Computed values

Within DFT (r2SCAN), Nb2Se4V (C2/m, no. 12) is found to have a net magnetic moment of 0.00 μB/atom.
Within r2SCAN+U, La3O10U2 (P1, no. 1) is found to have a net magnetic moment of 0.07 μB/atom.
Within DFT (r2SCAN), Co2Si2Sr (Cmcm, no. 63) is found to have a net magnetic moment of 0.00 μB/atom.
Within r2SCAN+rVV10, AmNaSe2 (R-3m, no. 166) is found to have a net magnetic moment of 1.50 μB/atom.
Br2OPu2Se (Pmc21, no. 26) was studied in r2SCAN+rVV10, where its net magnetic moment equals 1.67 μB/atom.
Bi2MnZr6 (P-62m, no. 189) was studied in DFT (r2SCAN), where its net magnetic moment equals 0.00 μB/atom.
Within r2SCAN+U+rVV10, Ca2Cl8MnNa (P2/m, no. 10) is found to have a net magnetic moment of 0.00 μB/atom.
Na4Pu3S8Zr (R-3m, no. 166) was studied in DFT (r2SCAN), where its net magnetic moment equals 1.00 μB/atom.
Within DFT (r2SCAN), Sc4AuGaC2 (P-6m2) is found to have a net magnetic moment of 0.03 μB/atom.
Ni2Ru (C2/m, no. 12) was studied in DFT (r2SCAN), where its net magnetic moment equals 0.43 μB/atom.
NbRhSb (F-43m, no. 216) was studied in DFT (r2SCAN), where its net magnetic moment equals 0.33 μB/atom.
Within DFT (r2SCAN), MoNpO6Tl (P-31c, no. 163) is found to have a net magnetic moment of 0.22 μB/atom.
Within r2SCAN+rVV10, Tl3Mg2UTe6 (C2/m) is found to have a net magnetic moment of 0.00 μB/atom.
Within DFT (r2SCAN), Pt2NiGe (I4/mcm) is found to have a net magnetic moment of 0.00 μB/atom.
Tl2PaU2Se6 (C2/m) was studied in r2SCAN+rVV10, where its net magnetic moment equals 0.64 μB/atom.
MnPd9Sn2 (P4/mmm) was studied in DFT (r2SCAN), where its net magnetic moment equals 0.41 μB/atom.
Within r2SCAN+U+rVV10, Br8CrCs3Tl3 (C2/m, no. 12) is found to have a net magnetic moment of 0.27 μB/atom.
Within DFT (r2SCAN), Bi2SiTi4 (I4/mcm, no. 140) is found to have a net magnetic moment of 0.00 μB/atom.
Within DFT (r2SCAN), Pd2Pt6V (C2/m, no. 12) is found to have a net magnetic moment of 0.00 μB/atom.
Within r2SCAN+U+rVV10, Br8K3Mn2Tl (P-3m1, no. 164) is found to have a net magnetic moment of 0.00 μB/atom.
Within DFT (r2SCAN), RaVS3 (Cmc21) is found to have a net magnetic moment of 0.20 μB/atom.
HfLi4Pa3Se8 (R-3m, no. 166) was studied in DFT (r2SCAN), where its net magnetic moment equals 0.00 μB/atom.
Within r2SCAN+U, Ba2CuO6U (I4/mmm, no. 139) is found to have a net magnetic moment of 0.00 μB/atom.
Within DFT (r2SCAN), BaNb2F11 (Ibam) is found to have a net magnetic moment of 0.07 μB/atom.